DFT results

With DFT-HSE06, we obtain for tantalum interstitial migration in monoclinic HfO<sub>2</sub> (path: the lowest for long-range travel along one line, charge +2) (remark: a rival form or path lies close; not checked against measurements) a migration volume (positive if pressure raises the barrier) of 1.0 Å^3.

Calculations on fluorine interstitial migration in diamond-cubic Ge (Fd-3m, no. 227) (path: the lowest for long-range travel, charge -1) with DFT-r2SCAN (remark: this method missed its lab check) yield a migration volume (positive if pressure raises the barrier) of 2.6 Å^3, a dE_m/dε for in-plane biaxial strain, (001) plane (ε > 0 in tension) of -15 meV/%, a minimum strain derivative of the migration barrier over orientations, uniaxial stress along [110] (tensile strain positive) of -40 meV/% and an upper limit over orientations of the slope of hopping barrier versus tensile strain, uniaxial loading along [110] of 25 meV/%.

With DFT-r2SCAN, we obtain for v<sub>N</sub>-mediated S<sub>N</sub> diffusion in rock-salt TiN (path: the lowest for long-range travel) (remark: a rival form or path lies close; not checked against measurements) a migration volume (positive if pressure raises the barrier) of 2.7 Å^3, a minimum ∂E<sub>m</sub>/∂ε<sub>biax</sub> over orientations, (001) plane, tensile strain positive of -334 meV/%, a strain derivative of the migration barrier for biaxial strain in the (001) plane (tensile positive), maximum over orientations of 48 meV/%, a minimum strain derivative of the migration barrier over orientations, uniaxial stress along [100] (tensile strain positive) of -137 meV/% and an upper limit over orientations of the slope of hopping barrier versus tensile strain, uniaxial loading along [100] of 177 meV/%.

With DFT-HSE06, we obtain for Na migration by the interstitial mechanism in zinc-blende GaP (F-43m) (path: the lowest for long-range travel, charge +1) (remark: a rival form or path lies close; not checked against measurements) a migration volume (positive if pressure raises the barrier) of 5.0 Å^3, a dE_m/dε for in-plane biaxial strain, (001) plane (ε > 0 in tension) of -31 meV/%, a minimum strain derivative of the migration barrier over orientations, uniaxial stress along [110] (tensile strain positive) of -49 meV/% and an upper limit over orientations of the slope of hopping barrier versus tensile strain, uniaxial loading along [110] of 18 meV/%.

With DFT-PBEsol, we obtain for arsenic interstitial migration in HfZrO<sub>4</sub> (Pc, no. 7) (an ordered alloy, path: the lowest for long-range travel along one line, charge -1) (remark: a rival form or path lies close; not checked against measurements) a migration volume (positive if pressure raises the barrier) of -2.6 Å^3, a dE_m/dε for in-plane biaxial strain, (001) plane (ε > 0 in tension) of 75 meV/% and a slope of the hopping barrier versus tensile strain for uniaxial loading along [100] of -16 meV/%.

With DFT-PBEsol, we obtain for Al migration by the interstitial mechanism in C (Fd-3m) (path: the lowest for long-range travel, charge +3) (remark: the same calculation in r2SCAN missed its lab check) a migration volume (positive if pressure raises the barrier) of 1.5 Å^3, a dE_m/dε for in-plane biaxial strain, (001) plane (ε > 0 in tension) of -74 meV/%, a minimum strain derivative of the migration barrier over orientations, uniaxial stress along [110] (tensile strain positive) of -154 meV/% and an upper limit over orientations of the slope of hopping barrier versus tensile strain, uniaxial loading along [110] of 81 meV/%.

With DFT-r2SCAN, we obtain for v<sub>Ti</sub>-mediated Pd<sub>Ti</sub> diffusion in C54-TiSi<sub>2</sub> (path: the lowest for long-range travel) (remark: a rival form or path lies close; not checked against measurements) a migration volume (positive if pressure raises the barrier) of 9.2 Å^3, a dE_m/dε for in-plane biaxial strain, (001) plane (ε > 0 in tension) of -139 meV/% and a slope of the hopping barrier versus tensile strain for uniaxial loading along [100] of -78 meV/%.

Calculations on v<sub>In</sub>-mediated B<sub>In</sub> diffusion in zinc-blende InP (F-43m, no. 216) (path: the lowest for long-range travel, charge -3) with DFT-r2SCAN (remark: this method missed its lab check) yield a migration volume (positive if pressure raises the barrier) of 17.3 Å^3, a minimum ∂E<sub>m</sub>/∂ε<sub>biax</sub> over orientations, (001) plane, tensile strain positive of -89 meV/%, a strain derivative of the migration barrier for biaxial strain in the (001) plane (tensile positive), maximum over orientations of -44 meV/%, a minimum strain derivative of the migration barrier over orientations, uniaxial stress along [110] (tensile strain positive) of -71 meV/% and an upper limit over orientations of the slope of hopping barrier versus tensile strain, uniaxial loading along [110] of 20 meV/%.

With RPBE, we obtain for Pt migration by the vacancy mechanism in Nb (Im-3m) (path: the lowest for long-range travel, on Nb's site, paired with a vacancy of Nb) (remark: an unconfirmed saddle; the same calculation in PBEsol missed its lab check) a migration volume (positive if pressure raises the barrier) of 1.4 Å^3, a minimum ∂E<sub>m</sub>/∂ε<sub>biax</sub> over orientations, (110) plane, tensile strain positive of -51 meV/%, a strain derivative of the migration barrier for biaxial strain in the (110) plane (tensile positive), maximum over orientations of 36 meV/% and a slope of the hopping barrier versus tensile strain for uniaxial loading along [100] of -4 meV/%.

With DFT-r2SCAN, we obtain for tungsten interstitial migration in diamond cubic Si (Fd-3m, no. 227) (path: the lowest for long-range travel, charge +1) (remark: a change of spin could lower the barrier; this method missed its lab check) a migration volume (positive if pressure raises the barrier) of 12.2 Å^3, a dE_m/dε for in-plane biaxial strain, (001) plane (ε > 0 in tension) of -93 meV/%, a minimum strain derivative of the migration barrier over orientations, uniaxial stress along [110] (tensile strain positive) of -53 meV/% and an upper limit over orientations of the slope of hopping barrier versus tensile strain, uniaxial loading along [110] of -34 meV/%.

With DFT-HSE06, we obtain for sulfur interstitial migration in bixbyite In<sub>2</sub>O<sub>3</sub> (Ia-3, no. 206) (path: the lowest for long-range travel, charge +2) (remark: a rival form or path lies close; not checked against measurements) a migration volume (positive if pressure raises the barrier) of -0.4 Å^3, a minimum ∂E<sub>m</sub>/∂ε<sub>biax</sub> over orientations, (001) plane, tensile strain positive of -63 meV/%, a strain derivative of the migration barrier for biaxial strain in the (001) plane (tensile positive), maximum over orientations of 140 meV/%, a minimum strain derivative of the migration barrier over orientations, uniaxial stress along [110] (tensile strain positive) of -110 meV/% and an upper limit over orientations of the slope of hopping barrier versus tensile strain, uniaxial loading along [110] of 88 meV/%.

Calculations on v<sub>Al</sub>-mediated Sc<sub>Al</sub> diffusion in wurtzite AlN (path: the lowest for long-range travel within one plane, charge -3) with DFT-r2SCAN (remark: a rival form or path lies close; not checked against measurements) yield a migration volume (positive if pressure raises the barrier) of -0.8 Å^3, a dE_m/dε for in-plane biaxial strain, (001) plane (ε > 0 in tension) of 175 meV/%, a minimum strain derivative of the migration barrier over orientations, uniaxial stress along [100] (tensile strain positive) of 4 meV/% and an upper limit over orientations of the slope of hopping barrier versus tensile strain, uniaxial loading along [100] of 166 meV/%.

With DFT-r2SCAN, we obtain for tin interstitial migration in zinc-blende SiGe (an ordered alloy, path: the lowest for long-range travel, charge 0) (remark: a rival form or path lies close; not checked against measurements) a migration volume (positive if pressure raises the barrier) of -0.1 Å^3, a minimum ∂E<sub>m</sub>/∂ε<sub>biax</sub> over orientations, (001) plane, tensile strain positive of -42 meV/%, a strain derivative of the migration barrier for biaxial strain in the (001) plane (tensile positive), maximum over orientations of 32 meV/%, a minimum strain derivative of the migration barrier over orientations, uniaxial stress along [110] (tensile strain positive) of -110 meV/% and an upper limit over orientations of the slope of hopping barrier versus tensile strain, uniaxial loading along [110] of 85 meV/%.

Calculations on v<sub>N</sub>-mediated S<sub>N</sub> diffusion in wurtzite GaN (path: the lowest for long-range travel within one plane, charge +2) with DFT-HSE06 (remark: the pair may not be bound; a rival form or path lies close; not checked against measurements) yield a migration volume (positive if pressure raises the barrier) of 2.8 Å^3, a dE_m/dε for in-plane biaxial strain, (001) plane (ε > 0 in tension) of -112 meV/%, a minimum strain derivative of the migration barrier over orientations, uniaxial stress along [100] (tensile strain positive) of -108 meV/% and an upper limit over orientations of the slope of hopping barrier versus tensile strain, uniaxial loading along [100] of 62 meV/%.

With RPBE, we obtain for tantalum diffusion via vacancies in bcc Ta (path: a nearest-neighbour hop) (remark: the same calculation in PBEsol missed its lab check) a migration volume (positive if pressure raises the barrier) of 0.5 Å^3, a minimum ∂E<sub>m</sub>/∂ε<sub>biax</sub> over orientations, (110) plane, tensile strain positive of -43 meV/%, a strain derivative of the migration barrier for biaxial strain in the (110) plane (tensile positive), maximum over orientations of 31 meV/% and a slope of the hopping barrier versus tensile strain for uniaxial loading along [100] of -1 meV/%.

With DFT-r2SCAN, we obtain for v<sub>Mo</sub>-mediated Zn<sub>Mo</sub> diffusion in Mo (Im-3m, no. 229) (path: the lowest for long-range travel) (remark: the same calculation in PBEsol missed its lab check) a migration volume (positive if pressure raises the barrier) of 0.5 Å^3, a minimum ∂E<sub>m</sub>/∂ε<sub>biax</sub> over orientations, (110) plane, tensile strain positive of -49 meV/%, a strain derivative of the migration barrier for biaxial strain in the (110) plane (tensile positive), maximum over orientations of 37 meV/%, a minimum strain derivative of the migration barrier over orientations, uniaxial stress along [100] (tensile strain positive) of -6 meV/% and an upper limit over orientations of the slope of hopping barrier versus tensile strain, uniaxial loading along [100] of 0 meV/%.

With DFT-PBEsol, we obtain for v<sub>Al</sub>-mediated Ag<sub>Al</sub> diffusion in face-centered cubic Al (path: the lowest for long-range travel) (remark: this method missed its lab check) a migration volume (positive if pressure raises the barrier) of 3.4 Å^3, a minimum ∂E<sub>m</sub>/∂ε<sub>biax</sub> over orientations, (111) plane, tensile strain positive of -26 meV/%, a strain derivative of the migration barrier for biaxial strain in the (111) plane (tensile positive), maximum over orientations of -8 meV/%, a minimum strain derivative of the migration barrier over orientations, uniaxial stress along [100] (tensile strain positive) of -44 meV/% and an upper limit over orientations of the slope of hopping barrier versus tensile strain, uniaxial loading along [100] of 14 meV/%.

Calculations on hydrogen interstitial migration in 4H-SiC (P6<sub>3</sub>mc, no. 186) (path: the lowest for long-range travel within one plane, charge -1) with DFT-r2SCAN (remark: a rival form or path lies close; not checked against measurements) yield a migration volume (positive if pressure raises the barrier) of 2.6 Å^3, a dE_m/dε for in-plane biaxial strain, (001) plane (ε > 0 in tension) of -60 meV/%, a minimum strain derivative of the migration barrier over orientations, uniaxial stress along [100] (tensile strain positive) of -39 meV/% and an upper limit over orientations of the slope of hopping barrier versus tensile strain, uniaxial loading along [100] of -16 meV/%.

With DFT-PBEsol, we obtain for Ni migration by the vacancy mechanism in hcp Ru (P63/mmc) (path: the lowest for long-range travel, on Ru's site, paired with a vacancy of Ru) (remark: a rival form or path lies close; this method missed its lab check) a migration volume (positive if pressure raises the barrier) of 1.7 Å^3, a dE_m/dε for in-plane biaxial strain, (001) plane (ε > 0 in tension) of -47 meV/%, a minimum strain derivative of the migration barrier over orientations, uniaxial stress along [100] (tensile strain positive) of -43 meV/% and an upper limit over orientations of the slope of hopping barrier versus tensile strain, uniaxial loading along [100] of 31 meV/%.

With DFT-PBEsol, we obtain for v<sub>La</sub>-mediated Hf<sub>La</sub> diffusion in A-La<sub>2</sub>O<sub>3</sub> (path: the lowest for long-range travel within one plane, charge -2) (remark: a rival form or path lies close; not checked against measurements) a migration volume (positive if pressure raises the barrier) of 15.5 Å^3, a dE_m/dε for in-plane biaxial strain, (001) plane (ε > 0 in tension) of -170 meV/%, a minimum strain derivative of the migration barrier over orientations, uniaxial stress along [100] (tensile strain positive) of -130 meV/% and an upper limit over orientations of the slope of hopping barrier versus tensile strain, uniaxial loading along [100] of 135 meV/%.

With RPBE, we obtain for v<sub>Co</sub>-mediated Mn<sub>Co</sub> diffusion in hcp Co (path: the lowest for long-range travel) (remark: a rival form or path lies close; this method missed its lab check) a migration volume (positive if pressure raises the barrier) of 3.5 Å^3, a dE_m/dε for in-plane biaxial strain, (001) plane (ε > 0 in tension) of -20 meV/%, a minimum strain derivative of the migration barrier over orientations, uniaxial stress along [100] (tensile strain positive) of -36 meV/% and an upper limit over orientations of the slope of hopping barrier versus tensile strain, uniaxial loading along [100] of 51 meV/%.

Calculations on v<sub>S</sub>-mediated Cl<sub>S</sub> diffusion in zinc-blende ZnS (path: the lowest for long-range travel, charge +1) with DFT-HSE06 (remark: a rival form or path lies close; not checked against measurements) yield a migration volume (positive if pressure raises the barrier) of 30.2 Å^3, a minimum ∂E<sub>m</sub>/∂ε<sub>biax</sub> over orientations, (001) plane, tensile strain positive of -143 meV/%, a strain derivative of the migration barrier for biaxial strain in the (001) plane (tensile positive), maximum over orientations of -77 meV/%, a minimum strain derivative of the migration barrier over orientations, uniaxial stress along [110] (tensile strain positive) of -127 meV/% and an upper limit over orientations of the slope of hopping barrier versus tensile strain, uniaxial loading along [110] of -19 meV/%.

With DFT-r2SCAN, we obtain for zinc interstitial migration in cubic GaAs (path: the lowest for long-range travel, charge +2) (remark: this method missed its lab check) a migration volume (positive if pressure raises the barrier) of -1.0 Å^3, a dE_m/dε for in-plane biaxial strain, (001) plane (ε > 0 in tension) of 5 meV/%, a minimum strain derivative of the migration barrier over orientations, uniaxial stress along [110] (tensile strain positive) of -3 meV/% and an upper limit over orientations of the slope of hopping barrier versus tensile strain, uniaxial loading along [110] of 8 meV/%.

With DFT-r2SCAN, we obtain for phosphorus interstitial migration in rock-salt MgO (path: the lowest for long-range travel, charge +3) (remark: a rival form or path lies close; not checked against measurements) a migration volume (positive if pressure raises the barrier) of 4.0 Å^3, a minimum ∂E<sub>m</sub>/∂ε<sub>biax</sub> over orientations, (001) plane, tensile strain positive of -162 meV/%, a strain derivative of the migration barrier for biaxial strain in the (001) plane (tensile positive), maximum over orientations of -6 meV/%, a minimum strain derivative of the migration barrier over orientations, uniaxial stress along [110] (tensile strain positive) of -126 meV/% and an upper limit over orientations of the slope of hopping barrier versus tensile strain, uniaxial loading along [110] of 55 meV/%.